DFT results

Calculations on the (110) In₄Ti₅ surface (I4/mmm) (thickness t = 14.3 Å) with PBEsol yield a surface formation energy of 1.8 J/m^2.
With SOGGA, we obtain for the (0001) MgNi₃ surface (P6₃/mmc) (thickness t = 4.1 Å) (remark: doubtful: it includes the strain energy of another functional's geometry) a surface formation energy of 1.8 J/m^2.
With LDA (VWN), we obtain for a (11-20) slab of aluminum diboride (AlB₂) (P6/mmm) (thickness t = 9.0 Å) (remark: doubtful: it includes the strain energy of another functional's geometry) a surface formation energy of 2.5 J/m^2.
Calculations on the (100) GaInN₂ surface (Pmc2₁) (thickness t = 8.3 Å) with PBEsol yield a surface formation energy of 1.6 J/m^2.
With PBEsol, we obtain for the (010) C₂CoPu surface (Amm2) (thickness t = 4.5 Å) a surface formation energy of 2.5 J/m^2.
With vdW-DF-cx, we obtain for the (100) Al₅W₂ surface (P4/mbm) (thickness t = 4.6 Å) (remark: doubtful: it includes the strain energy of another functional's geometry) a surface formation energy of 2.4 J/m^2.
With LDA, we obtain for the (10-10) Al₃Hf₃Ir₂Rh surface (P-62m) (thickness t = 6.2 Å) (remark: doubtful: it includes the strain energy of another functional's geometry) a surface formation energy of 2.6 J/m^2.
With optB86b-vdW+SOC, we obtain for the (100) surface of NbNi8 (I4/mmm) (3.7 Å film) (remark: doubtful: it includes the strain energy of another functional's geometry) a surface formation energy of 2.7 J/m^2.
With r2SCAN, we obtain for the (110) surface of VW (Fd-3m) (8.7 Å film) a surface formation energy of 3.1 J/m^2.
Calculations on the (101) CrV₈ surface (I4/mmm) (thickness t = 5.6 Å) with SevenNet-l3i5 (machine-learned potential) yield a surface formation energy of 2.9 J/m^2.
Calculations on a (101) slab of zinc silicate (Zn₂SiO₄) (I-42m) (thickness t = 12.1 Å) with LDA (remark: doubtful: it includes the strain energy of another functional's geometry) yield a surface formation energy of 0.8 J/m^2.
With PBEsol, we obtain for the (100) surface of Zr2TaSi2 (P4/mbm) (17.1 Å film) a surface formation energy of 2.8 J/m^2.